Computed values

- alpha-aluminium oxide, Sn at the Al position (Sn_Al), charge 0, spin 1/2, about C3 symmetry, nucleus: Al with 6 O at 1.85 to 1.97 Å, 3.67 Å from the atom with the most spin, mean of 3 alike: HSE06 (remark: this charge is never the stable one) quadrupole coupling eQVzz/h of ²⁷Al 2.29 MHz, field-gradient asymmetry η 0.51, net spin on the atom (in its Voronoi cell) 0.001 electrons